{"compound": "hydrolytic cleavage of the gallium–phosphorus bond of the GaP model compound Ga(OH)2(H2O)-PH2 by H3O⁺ in aqueous acid", "system": "no further explicit waters, etchant at 1 mol/L, hydrolysis", "method": "DLPNO-CCSD(T)/CBS//B3LYP-D4 plus ωB97M-V/SMD solvation", "remark": "this method missed its lab check; the metal has fewer neighbors than in many solids, so may react far more easily than its film; the metal may hold too few waters; with so few waters the separated reactants lie too high, so the etchant seems too reactive; ωB97M-V's barriers on metals are below measured ones", "activation free energy at 25 °C (largest rise from the reactants or any earlier minimum) [kJ/mol]": 86.3, "decadic logarithm of the Eyring–Polanyi rate per bond in s⁻¹ at 25 °C with etchant at 1 mol dm⁻³": -2.3}
{"compound": "the aqueous cleavage of the Si-O bond of SiH2(OH)-OSiH3 (a cluster model of hydrogen silsesquioxane) by water", "system": "3 further explicit waters, in pure water, associative path", "method": "ωB97M-V/SMD//B3LYP-D4", "remark": "this method missed its lab check", "activation free energy at 25 °C (largest rise from the reactants or any earlier minimum) [kJ/mol]": 86.4, "per-bond log10 TST rate (rate in s⁻¹) in water alone at T = 25 °C": -2.3}
{"compound": "breaking of the Si-O bond of Si(OH)3-OH with HF as the aqueous etchant", "system": "2 additional explicit water molecules, 1 M etchant, associative pathway, not the lowest path found", "method": "PBE0-D3(BJ)/SMD//B3LYP-D4", "remark": "this method missed its lab check", "activation free energy at 25 °C (largest rise from the reactants or any earlier minimum) [kJ/mol]": 71.8}
{"compound": "the aqueous cleavage of the Si-N bond of Si(NHSiH3)2(OH)-NHSiH3 (a cluster model of silicon nitride) by H3PO4", "system": "3 further explicit waters, etchant at 1 mol/L, associative path", "method": "ωB97M-V/SMD//B3LYP-D4", "remark": "this method missed its lab check; the vibrations don't confirm a saddle; ωB97M-V's Si-N barriers are far below those from measured etch rates", "activation free energy at 25 °C (largest rise from the reactants or any earlier minimum) [kJ/mol]": 43.0, "decadic logarithm of the Eyring–Polanyi rate per bond in s⁻¹ at 25 °C with etchant at 1 mol dm⁻³": 5.3, "log10 of the bimolecular Eyring rate constant per bond (L mol⁻¹ s⁻¹, 25 °C, dilute limit)": 5.3}
{"compound": "cleavage of the In–O bond by HF in water for the In(OH)2(H2O)-OIn(OH)2(H2O) cluster model of In2O3", "system": "with 3 more explicit water molecules and 1 mol dm⁻³ etchant, entering group attaches to the metal first, not the most favourable route found", "method": "PBE0-D3(BJ)/SMD//B3LYP-D4", "remark": "this method missed its lab check; the metal has fewer neighbors than in many solids, so may react far more easily than its film; the metal may hold too few waters; ωB97M-V's barriers on metals are below measured ones; forms with a further bridge, which can be much lower, were left out", "activation free energy at 25 °C (largest rise from the reactants or any earlier minimum) [kJ/mol]": 49.8}
{"compound": "Si–H bond-breaking reaction of Si(OH)2F-H with HF in water", "system": "extra explicit waters: 3, etchant: 1 M, mechanism: associative", "method": "ωB97M-V/C-PCM//B3LYP-D4", "remark": "this method missed its lab check", "activation free energy at 25 °C (largest rise from the reactants or any earlier minimum) [kJ/mol]": 75.7, "decadic logarithm of the Eyring–Polanyi rate per bond in s⁻¹ at 25 °C with etchant at 1 mol dm⁻³": -0.5}
{"compound": "cleavage of the Ge-H bond in Ge(GeH3)2(OH)-H (Ge cluster model) by aqueous OH⁻", "system": "extra explicit waters: 3, etchant: 1 M, mechanism: associative", "method": "ωB97M-V/C-PCM//B3LYP-D4", "remark": "this method missed its lab check; rough, as its top isn't a saddle; ωB97M-V's barriers for Ge and SiGe are far above those from measured etch rates", "activation free energy at 25 °C (largest rise from the reactants or any earlier minimum) [kJ/mol]": 93.9, "decadic logarithm of the Eyring–Polanyi rate per bond in s⁻¹ at 25 °C with etchant at 1 mol dm⁻³": -3.7}
{"compound": "cleavage of the Hf–O bond by aqueous F⁻ in the Hf(OH)3-OHf(OH)3 cluster model of HfO2", "system": "no further explicit waters, etchant at 1 mol/L, an alternative to the lowest path found, a path on which the metal first binds the new group", "method": "ωB97M-V/SMD//B3LYP-D4", "remark": "this method missed its lab check; the metal has fewer neighbors than in many solids, so may react far more easily than its film; the metal may hold too few waters; with so few waters the separated reactants lie too high, so the etchant seems too reactive; ωB97M-V's barriers on metals are below measured ones; forms with a further bridge, which can be much lower, were left out", "activation free energy at 25 °C (largest rise from the reactants or any earlier minimum) [kJ/mol]": 115.3}
{"compound": "the aqueous cleavage of the Si-C bond of SiF3-CH3 (a cluster model of a low-k organosilicate) by NH2O⁻", "system": "3 further explicit waters, etchant at 1 mol/L, associative path", "method": "r²SCAN-D4/SMD//B3LYP-D4", "remark": "this method missed its lab check", "activation free energy at 25 °C (largest rise from the reactants or any earlier minimum) [kJ/mol]": 121.1, "decadic logarithm of the Eyring–Polanyi rate per bond in s⁻¹ at 25 °C with etchant at 1 mol dm⁻³": -8.4}
{"compound": "SiON wet-etch step in which HF cleaves the Si-O bond of the model cluster Si(NH2)3-OSiH3 in water", "system": "3 additional explicit water molecules, 1 M etchant, associative pathway, not the lowest path found", "method": "ωB97M-V/C-PCM//B3LYP-D4", "remark": "this method missed its lab check", "activation free energy at 25 °C (largest rise from the reactants or any earlier minimum) [kJ/mol]": 81.9}
{"compound": "H3O⁺-promoted acid hydrolysis of the Si-Br bond of the halogen-etched Si model cluster SiH2(SiH3)-Br in water", "system": "extra explicit waters: 3, etchant: 1 M, mechanism: associative", "method": "DLPNO-CCSD(T)/CBS//B3LYP-D4 plus ωB97M-V/SMD solvation", "remark": "this method missed its lab check; rough, as its top isn't a saddle; probably too high, as the hydronium must stay beside the bond", "activation free energy at 25 °C (largest rise from the reactants or any earlier minimum) [kJ/mol]": 67.0, "decadic logarithm of the Eyring–Polanyi rate per bond in s⁻¹ at 25 °C with etchant at 1 mol dm⁻³": 1.1}
{"compound": "aqueous cleavage of the Si-H bond of Si(AsH2)(SiH3)(OH)-H (a cluster model of silicon with arsenic) by OH⁻", "system": "3 additional explicit water molecules, 1 M etchant, associative pathway, not the lowest path found", "method": "ωB97M-V/C-PCM//B3LYP-D4", "remark": "this method missed its lab check", "activation free energy at 25 °C (largest rise from the reactants or any earlier minimum) [kJ/mol]": 53.4}
{"compound": "low-k OSG Si-O scission by 2 HF (aqueous, cluster model Si(OSiH3)2(CH3)-OSiH3)", "system": "reactants plus 3 explicit H2O, preformed etchant complex conc. 1 M, direct non-adduct route", "method": "LC-ωPBE-D3(BJ)/SMD//B3LYP-D4", "remark": "this method missed its lab check", "activation free energy at 25 °C (largest rise from the reactants or any earlier minimum) [kJ/mol]": 77.8, "log10 of the pseudo-first-order Eyring rate constant per bond in s⁻¹ at 25 °C and 1 mol/L preassociated etchant": -0.8}
{"compound": "the aqueous cleavage of the Si-O bond of Si(OH)2F-OSi(OH)3 (a cluster model of SiO2) by OH⁻", "system": "1 further explicit water, etchant at 1 mol/L, associative path", "method": "LC-ωPBE-D3(BJ)/SMD//B3LYP-D4", "remark": "this method missed its lab check; with so few waters the separated reactants lie too high, so the etchant seems too reactive", "activation free energy at 25 °C (largest rise from the reactants or any earlier minimum) [kJ/mol]": 40.9, "decadic logarithm of the Eyring–Polanyi rate per bond in s⁻¹ at 25 °C with etchant at 1 mol dm⁻³": 5.6}
{"compound": "the aqueous oxidation of the Si-Ge bond of Si(OSiH3)(GeH3)2-GeH3 (a cluster model of SiGe under its native oxide) by HO2⁻", "system": "3 further explicit waters, etchant at 1 mol/L, multistep oxidation", "method": "PBE0-D3(BJ)/SMD//B3LYP-D4", "remark": "this method missed its lab check; rough, as its top isn't a saddle; ωB97M-V's barriers for Ge and SiGe are far above those from measured etch rates", "activation free energy at 25 °C (largest rise from the reactants or any earlier minimum) [kJ/mol]": 28.7, "decadic logarithm of the Eyring–Polanyi rate per bond in s⁻¹ at 25 °C with etchant at 1 mol dm⁻³": 7.8}
{"compound": "hydrolysis of the B-O bond in BF2-OSi(OH)3 (a borosilicate glass cluster model) by water in aqueous solution", "system": "associative mechanism, in pure water, 3 extra water molecules treated explicitly", "method": "ωB97M-V/SMD//B3LYP-D4", "remark": "this method missed its lab check", "activation free energy at 25 °C (largest rise from the reactants or any earlier minimum) [kJ/mol]": 43.4, "per-bond log10 TST rate (rate in s⁻¹) in water alone at T = 25 °C": 5.2}
{"compound": "hydrolysis of the Si–C bond in Si(OH)3-CH2SiH3 (a cluster model of SiC or SiCO) by water in aqueous solution", "system": "associative mechanism, in pure water, 3 extra water molecules treated explicitly", "method": "r²SCAN-D4/SMD//B3LYP-D4", "remark": "this method missed its lab check", "activation free energy at 25 °C (largest rise from the reactants or any earlier minimum) [kJ/mol]": 166.6, "per-bond log10 TST rate (rate in s⁻¹) in water alone at T = 25 °C": -16.4}
{"compound": "the aqueous cleavage of the Ge-Si bond of Ge(SiH3)2(OH)-SiH3 (a cluster model of SiGe) by F⁻", "system": "3 further explicit waters, etchant at 1 mol/L, associative path", "method": "ωB97M-V/SMD//B3LYP-D4", "remark": "this method missed its lab check; ωB97M-V's barriers for Ge and SiGe are far above those from measured etch rates", "activation free energy at 25 °C (largest rise from the reactants or any earlier minimum) [kJ/mol]": 142.2, "decadic logarithm of the Eyring–Polanyi rate per bond in s⁻¹ at 25 °C with etchant at 1 mol dm⁻³": -12.1, "log10 of the bimolecular Eyring rate constant per bond (L mol⁻¹ s⁻¹, 25 °C, dilute limit)": -12.1}
{"compound": "ethylenediamine-assisted hydrolysis of the Si–O bond in Si(OSiH3)F2-OSiH3 (SiO2 cluster model) in aqueous solution", "system": "extra explicit waters: 3, etchant: 1 M, mechanism: associative", "method": "ωB97M-V/C-PCM//B3LYP-D4", "remark": "this method missed its lab check", "activation free energy at 25 °C (largest rise from the reactants or any earlier minimum) [kJ/mol]": 52.6, "decadic logarithm of the Eyring–Polanyi rate per bond in s⁻¹ at 25 °C with etchant at 1 mol dm⁻³": 3.6}
{"compound": "Si–O bond cleavage in Si(OH)3-OSn(OH)3 (tin silicate cluster model) by HF with H3O⁺ in aqueous solution", "system": "extra explicit H2O: 3, etchant: 1 mol/L, preassociated, mechanism: associative", "method": "LC-ωPBE-D3(BJ)/SMD//B3LYP-D4", "remark": "this method missed its lab check; the metal has fewer neighbors than in many solids, so may react far more easily than its film; the metal may hold too few waters; forms with a further bridge, which can be much lower, were left out", "activation free energy at 25 °C (largest rise from the reactants or any earlier minimum) [kJ/mol]": 46.5, "log10 of the pseudo-first-order Eyring rate constant per bond in s⁻¹ at 25 °C and 1 mol/L preassociated etchant": 4.6}
{"compound": "cleavage of the Si–N bond of the silicon nitride cluster model Si(NH2)3-NHSiF3 by HF in aqueous solution", "system": "3 additional explicit water molecules, 1 M etchant, associative pathway, not the lowest path found", "method": "PBE0-D3(BJ)/SMD//B3LYP-D4", "remark": "this method missed its lab check; ωB97M-V's Si-N barriers are far below those from measured etch rates", "activation free energy at 25 °C (largest rise from the reactants or any earlier minimum) [kJ/mol]": 91.1}
{"compound": "aqueous HF + H3O⁺ etch step on SiN_x (cage cluster Si4(NH)6, Si-N bond broken at corner Si(NH2)-NH, other corners H-passivated)", "system": "reactants plus 3 explicit H2O, preformed etchant complex conc. 1 M, direct non-adduct route", "method": "ωB97M-V/C-PCM//B3LYP-D4", "remark": "this method missed its lab check; ωB97M-V's Si-N barriers are far below those from measured etch rates", "activation free energy at 25 °C (largest rise from the reactants or any earlier minimum) [kJ/mol]": 19.5, "log10 of the pseudo-first-order Eyring rate constant per bond in s⁻¹ at 25 °C and 1 mol/L preassociated etchant": 9.4}
{"compound": "the aqueous cleavage of the Si-Si bond of SiH2-SiH2 in the ring SiH2(SiH2)3 (a cluster model of amorphous silicon) by HF2⁻", "system": "3 further explicit waters, etchant at 1 mol/L, associative path", "method": "ωB97M-V/SMD//B3LYP-D4", "remark": "this method missed its lab check", "activation free energy at 25 °C (largest rise from the reactants or any earlier minimum) [kJ/mol]": 55.3, "decadic logarithm of the Eyring–Polanyi rate per bond in s⁻¹ at 25 °C with etchant at 1 mol dm⁻³": 3.1, "log10 of the bimolecular Eyring rate constant per bond (L mol⁻¹ s⁻¹, 25 °C, dilute limit)": 3.1}
{"compound": "aqueous cleavage of the Ga-O bond of Ga(OH)2(H2O)-OIn(OH)2(H2O) (a cluster model of an oxide of In, Ga, Zn or Sn, such as IGZO or ITO) by HF with H3O⁺", "system": "3 more waters included explicitly, 1 mol dm⁻³ etchant with its components already associated, metal first takes up the new ligand", "method": "ωB97M-V/C-PCM//B3LYP-D4", "remark": "this method missed its lab check; the metal has fewer neighbors than in many solids, so may react far more easily than its film; the metal may hold too few waters; ωB97M-V's barriers on metals are below measured ones; forms with a further bridge, which can be much lower, were left out", "activation free energy at 25 °C (largest rise from the reactants or any earlier minimum) [kJ/mol]": 64.9, "log10 of the pseudo-first-order Eyring rate constant per bond in s⁻¹ at 25 °C and 1 mol/L preassociated etchant": 1.4}